First-principles data

## PtHfSi (F-43m, no. 216), (110) in-plane biaxial strain of +1%
DFT (PBE) results
ρ: 11.64 g/cm^3
⟨dNN⟩: 2.637 Å
minimum distance from Hf to its nearest neighbors: 2.645 Å
longest Hf bond length in the first coordination shell: 2.655 Å
relative change in the (110) interplanar spacing: -0.873 %

## Zr4C3N (R-3m)
DFT (PBE) results
ρ: 6.695 g/cm^3
⟨dNN⟩: 2.319 Å
lattice constant a: 3.316 Å
lattice parameter c: 32.42 Å
average distance from the Zr site to its 6 nearest neighbors: 2.344 Å

## ordered GaSbSe₁.₅Te₁.₅ (Cm, no. 8)
PBE+D3(BJ) results
ρ: 6.177 g/cm^3
⟨dNN⟩: 2.656 Å
lattice constant a: 14.88 Å
b lattice parameter: 3.919 Å
lattice parameter c: 9.379 Å
β angle of the conventional unit cell: 99.76 degrees

## MoSSe (P3m1, no. 156)
rev-vdW-DF2 results
ρ: 6.047 g/cm^3
⟨dNN⟩: 2.468 Å
lattice constant a: 3.224 Å
lattice parameter c: 6.316 Å
average distance from the Mo site to its 6 nearest neighbors: 2.494 Å

## ordered Cd₂Sn₀.₅Si₀.₅O₄ (P2/m, no. 10)
DFT (PBE) results
ρ: 6.953 g/cm^3
⟨dNN⟩: 2.061 Å
lattice constant a: 5.606 Å
b lattice parameter: 3.114 Å
lattice parameter c: 9.919 Å
β angle of the conventional unit cell: 92.22 degrees

## GaAlN2 (P4/mmm)
DFT (PBEsol) results
ρ: 5.826 g/cm^3
⟨dNN⟩: 2.071 Å
lattice constant a: 2.929 Å
lattice parameter c: 4.145 Å
average distance from the Ga site to its 6 nearest neighbors: 2.071 Å

## Sn₄Ag₃Au (C2/m, no. 12)
DFT (PBEsol) results
ρ: 9.196 g/cm^3
⟨dNN⟩: 2.792 Å
lattice constant a: 13.37 Å
b lattice parameter: 4.327 Å
lattice parameter c: 7.511 Å
β angle of the conventional unit cell: 124.2 degrees

## Fe2MnPtNi4 (Pmm2)
DFT (PBEsol) results
remark: not the ground state
ρ: 10.72 g/cm^3
⟨dNN⟩: 2.486 Å
lattice constant a: 3.576 Å
b lattice parameter: 3.592 Å
lattice parameter c: 7.190 Å
average distance from the Mn site to its 12 nearest neighbors: 2.557 Å

## CuHP2O6 (R32)
DFT (PBEsol) results
ρ: 5.025 g/cm^3
⟨dNN⟩: 1.700 Å
lattice constant a: 4.586 Å
lattice parameter c: 12.11 Å
average distance from the Cu site to its 3 nearest neighbors: 1.860 Å

## ZrSi5N8 (Pm)
DFT-LDA results
ρ: 3.607 g/cm^3
⟨dNN⟩: 1.745 Å
lattice constant a: 7.732 Å
b lattice parameter: 2.972 Å
lattice parameter c: 7.777 Å
β angle of the conventional unit cell: 117.7 degrees

## HfZrPbMgO₆ (I-4, no. 82)
DFT (PBEsol) results
ρ: 7.781 g/cm^3
⟨dNN⟩: 2.145 Å
lattice constant a: 5.572 Å
lattice parameter c: 8.212 Å
average distance from the Mg site to its 8 nearest neighbors: 2.495 Å

## MnTe (Cmc2₁, no. 36)
DFT (PBEsol) results
ρ: 5.244 g/cm^3
⟨dNN⟩: 2.651 Å
lattice constant a: 4.371 Å
b lattice parameter: 7.365 Å
lattice parameter c: 7.182 Å
average distance from the Te site to its 4 nearest neighbors: 2.659 Å
expt.: MnTe (hexagonal, P63/mmc): density = 6 g/cm³ (298 K)

## MgGeO₃ (Cm, no. 8)
DFT (PBE) results
ρ: 4.284 g/cm^3
⟨dNN⟩: 1.847 Å
lattice constant a: 12.70 Å
b lattice parameter: 3.005 Å
lattice parameter c: 6.062 Å
β angle of the conventional unit cell: 103.8 degrees
expt.: MgGeO3 (ilmenite, R-3): density = 4.97 g/cm³

## ordered W₀.₅Mo₀.₅S₂ (P-3m1, no. 164)
rev-vdW-DF2 results
ρ: 6.305 g/cm^3
⟨dNN⟩: 2.413 Å
lattice constant a: 3.169 Å
lattice parameter c: 24.72 Å
average distance from the S site to its 3 nearest neighbors: 2.413 Å

## In2GaAsSb2 (Imm2)
DFT (PBE) results
ρ: 5.358 g/cm^3
⟨dNN⟩: 2.657 Å
lattice constant a: 4.477 Å
b lattice parameter: 13.49 Å
lattice parameter c: 6.339 Å
average distance from the As site to its 4 nearest neighbors: 2.642 Å

## Ga6TeSe2S3 (Cm)
PBE+D3(BJ) results
ρ: 4.622 g/cm^3
⟨dNN⟩: 2.431 Å
lattice constant a: 6.473 Å
b lattice parameter: 11.21 Å
lattice parameter c: 8.207 Å
β angle of the conventional unit cell: 105.1 degrees